formula	space group	system	method	remark	result
C-decorated Σ7(321)/[-111] STGB in bcc-W	-	1.06 solute atoms per nm²	RPBE	the same calculation in r2SCAN missed its lab check	segregation energy from its most stable site in bulk W (negative if bound) (most stable site) -2.02 eV
isolated system of two neutral chlorine atoms	-	lowest electronic state found, relative to the separate atoms	scalar-relativistic LDA	not checked against measurements	interaction energy (1 Å apart) 74.51 eV; interaction energy (1.1 Å apart) 44.67 eV; interaction energy (1.2 Å apart) 25.76 eV; interaction energy (1.3 Å apart) 13.92 eV; interaction energy (1.4 Å apart) 6.555 eV; interaction energy (1.5 Å apart) 2.023 eV
4H-SiC(0001) with single-bilayer steps and hydrogen passivation everywhere but the reaction site	-	reaction SiCl4(g) → SiCl3* + Cl* (dissociative adsorption; SiCl3 goes to the Si atom and Cl to the C atom) at an atom of a step's edge and a top atom bonded to it (bare C and bare Si), 2.62 nm² cell	HSE06-D3(BJ)//r2SCAN+rVV10	not checked against measurements	adsorption energy before reaction (negative if bound) -0.70 eV; reaction energy (from the separated reactants to the product) -1.24 eV
low-density amorphous structure of InGaZnO4 at 5.24 grams per cubic centimetre	-	O atom (bonded to 1 In, 2 Ga and 1 Zn; 3.50 Å from the defect) at an O vacancy holding one H (charge +1; as H on metal; the missing O was bonded to 2 In and 1 Zn; nearest metals In at 2.0 Å, In at 2.1 Å, Zn at 2.2 Å, Zn at 3.1 Å and Ga at 3.2 Å)	r2SCAN	not checked against measurements; a learned potential made the glass; without the cell's charged background, about 0.2 eV higher per unit of positive charge; with the core hole its sign may differ	initial-state O 1s binding-energy shift (relative to its element's mean in the defect-free film) -0.21 eV; initial-state O 1s binding-energy shift (relative to the same atom without the defect) -0.01 eV
an isolated pair of neutral Zr and La atoms	-	lowest electronic state found, the interaction energy over the bare nuclei's repulsion	scalar-relativistic r2SCAN	not checked against measurements	screening function (0.35 Å apart) 0.0912; screening function (0.4 Å apart) 0.0716; screening function (0.45 Å apart) 0.0578; screening function (0.5 Å apart) 0.0476; screening function (0.6 Å apart) 0.0326; screening function (0.7 Å apart) 0.0221
mono-F-terminated Si(111), one F per top-layer Si	-	etch step (*Si)3Si• + HBr(g) → (*Si)3SiBr + H(g) (the dangling bond taking Br from HBr), 1.15 nm² cell	HSE06-D3(BJ)//r2SCAN+rVV10 with a CCSD(T) cluster correction	not checked against measurements	adsorption energy before reaction (negative if bound) -0.26 eV; reaction energy (from the separated reactants to the separated products) 0.27 eV; reaction energy (from the separated reactants to the adsorbed products, before desorption) 0.27 eV; desorption energy of the gaseous product -0.01 eV
C at the asymmetric 35.4° grain boundary (1 -4 1)/(-11 -4 5) (Σ27) in fcc Cu	-	lowest arrangement found, 9.83 solute atoms per nm²	r2SCAN	the solute changed the boundary's structure; a lower structure may exist	shortest C-Cu distance 1.96 Å; mean Bader charge of the C solute atoms -0.36 e; mean Voronoi volume of the C solute atoms 7.4 Å³
TaBr5* + SiH3* -> TaBr4* + SiH3Br* on Si-terminated TaSi2 (10-12)	-	-	rev-vdW-DF2	this method puts whole depositions too far uphill	reaction energy (each species adsorbed separately) 0.44 eV
monoclinic hafnium oxide	-	H_{i}-H_{i} complex, net spin 1 μB at charge -1 and 0 μB at charge -2, in a metastable form at charge -1	r2SCAN	one charge is never the lowest (negative U); it has rearranged away from the named sites; the pair isn't bound at some charges; such barriers missed their lab check, and real ones can be far lower	classical capture barrier from the configuration-coordinate curves (electron capture at charge -1) 0.06 eV; Marcus capture barrier (electron capture at charge -1) 0.13 eV
amorphous multicomponent oxide with In, Ga and Zn cations in a mole ratio of 3:1:1	-	Ga atom (bonded to 5 O; 3.28 Å from the defect) at an O vacancy holding one H (charge +1; as H on metal; the missing O was bonded to 3 In; nearest metals In at 2.1 Å, In at 2.1 Å, In at 2.1 Å, Ga at 3.5 Å and In at 3.8 Å)	LAK on r2SCAN geometries	such values missed their lab check; a learned potential made the glass	quadrupole coupling C_Q of ⁷¹Ga 16.2 MHz
Os (osmium)	No. 194	unsupported (10-10) film with a thickness of 0.71 nm, made, 6 atomic layers, both faces Os-terminated and cut 0.79 Å above the next layer, 300 K, current along [1-210]	r2SCAN	not checked against measurements; magnetic here, unlike the bulk, perhaps spuriously; functionals differ widely on its moments	ballistic conductance per width (Fermi level shifted by -0.2 eV) 14.8 G₀/nm; ballistic conductance per width (Fermi level shifted by -0.1 eV) 15.0 G₀/nm; ballistic conductance per width (Fermi level shifted by +0.1 eV) 14.8 G₀/nm; ballistic conductance per width (Fermi level shifted by +0.2 eV) 14.4 G₀/nm
gas-phase DEA reaction WCl2Br2 + e⁻ → WCl2Br + Br⁻	-	-	CCSD(T)//ωB97X-D3(BJ)	not checked against measurements	thermochemical threshold energy at 0 K -0.11 eV
bond scission of adsorbed CH2CH2CCCHCHC that gives CHCH2CCCHCHC* and H* on iridium (211)	-	-	r2SCAN+rVV10//rev-vdW-DF2	not checked against measurements	reaction energy (each species adsorbed separately) -0.37 eV
hydroxylated α-cristobalite SiO2(101) surface with a single-silanol density of 4.9 OH/nm²	-	etch step (*NH)(*O)2SiF + H2O(g) → (*O)2SiF(OH) + *NH2 (H2O breaking the Si-N back bond; NH in place of one of the site's O neighbours), 1.63 nm² cell	HSE06-D3(BJ)//r2SCAN+rVV10	not checked against measurements	adsorption energy before reaction (negative if bound) -0.60 eV; reaction energy (from the separated reactants to the product, at the best site found) 0.00 eV
gas-phase ion-pair formation e⁻ + EtCOMe → CH3CHC(O)CH3⁺ (rearranged) + H⁻ + e⁻	-	parent molecule: 2-butanone	ωB97M-V//ωB97X-D3(BJ)	not checked against measurements	thermochemical threshold energy at 0 K 9.96 eV
(0001)-oriented wurtzite Al0.86Sc0.14N between shorted (111)-oriented molybdenum electrodes	-	8 cation planes thick, ordered alloy with zigzag chains of the rarer cation, bcc Mo strained to fit the film, abrupt single-domain model, at the interface that the polarization points away from	r2SCAN+rVV10	not checked against measurements; the electrode is strained by up to 5.8%	areal density of contacts from the film's N to the electrode's Mo 16.4 per nm²; shortest length of contacts from the film's N to the electrode's Mo 2.01 Å; mean length of contacts from the film's N to the electrode's Mo 2.35 Å; areal density of contacts from the film's Al to the electrode's Mo 14.8 per nm²; shortest length of contacts from the film's Al to the electrode's Mo 2.66 Å; mean length of contacts from the film's Al to the electrode's Mo 3.01 Å
gas-phase dissociation InMe2(NH2)⁺ → InMe(NH2)⁺ + CH3	-	-	ωB97M-V//ωB97X-D3(BJ)	not checked against measurements	dissociation energy at 0 K 0.92 eV
β-Ga2O3	C2/m	interstitial Li	r2SCAN with HSE06 band edges + a hydrogenic model with r2SCAN's band mass	a lower state may be missing; the host's gap may be too narrow	transition level above valence band (+1/0) 4.17 eV; transition level below conduction band (+1/0) 0.03 eV
clean Ru(0001) surface	-	full inhibitor layer of acetylacetone (enol) (bound by Hacac → C5H7O2* + ½ H2), 1.57 nm² cell, 2.5 molecules per nm²	r2SCAN+rVV10	-	work function 3.36 eV
SiCl2OCH(CH3)2 on Si/Ti-terminated Ti5Si3(0001)	-	-	RPBE//rev-vdW-DF2	the same calculation in rev-vdW-DF2 missed its lab check; the program warned about an electronic state	formation energy (against CH4(g), H2O(g), SiH4(g), HCl(g) and H2(g)) -0.91 eV
unsupported 5-cation-layer ZrO2 (-111) slab cleaved from the monoclinic P21/c phase	-	with 3 HCl taken up on each face per 44 Å² cell	one-shot HSE06 on r2SCAN+rVV10 orbitals and geometries	this method missed its lab check; sensitive to the arrangement of H; the k-mesh can miss a band edge	ionisation energy (from the bulk band edge, mean of both faces) 9.50 eV
Ge at the Σ17 (530)[001] STGB in bcc Mo	-	one solute atom per 0.87 nm²	r2SCAN	this method missed its lab check	segregation energy from a substitutional site in bulk Mo (negative if bound) (most stable site) -0.67 eV
zinc-blende boron nitride	-	point defect V_{N}, charge +1, atom: N with 4 B at 1.52 to 1.59 Å, 2.5 Å from the defect	PBEsol ΔSCF on r2SCAN geometries	such values missed their lab check	core-level N 1s binding-energy shift (relative to the perfect crystal) 0.74 eV
the reaction Mo(HF)N* → MoN* + HF* on Mo/N-terminated β-Mo2N(001)	-	-	harmonic transition-state theory on RPBE//rev-vdW-DF2	-	log10 of the forward rate constant in s⁻¹ (200 °C) 9.4; log10 of the forward rate constant in s⁻¹ (300 °C) 10.1; log10 of the forward rate constant in s⁻¹ (400 °C) 10.7; log10 of the backward rate constant in s⁻¹ (300 °C, per site at unit coverages) 13.1